Computed values

Formula & Space group & Theory & Remark & Mixing energy relative to Cs2PtF4Cl2 and Cs2PtF4Br2 in the I4/mmm structure [meV atom⁻¹] \\
\hline
Cs2PtF4BrCl & I4mm, #107 & N12 & doubtful: the cell and its end members may not have kept one structure & 0.961 \\